compound & symmetry & method & remark & result & experiment \\
\hline
Sc2AlN3 & Imm2 & DFT (PBEsol) & without LO-TO splitting & top zone-centre optical mode 638 cm⁻¹ & - \\
Rh2O3 & R-3c & DFT (PBE) & - & theoretical smallest direct gap 0.877 eV & Rh2O3 (III, Pbca): band gap 1.2 eV \\
SrMgTe2 & P4/mmm & MACE-MPA-0 (machine-learned potential) & - & bulk modulus K 37 GPa & - \\
VSn2S6 & P-3m1 & r²SCAN+D3(BJ) & - & near-Fermi-level density of states (DOS, window half-width ≈ 0.2 eV) 0.287 states/eV per atom; spin polarization ratio near the Fermi energy 91.63 %; maximum atom-resolved spin moment 1.279 μ_B & - \\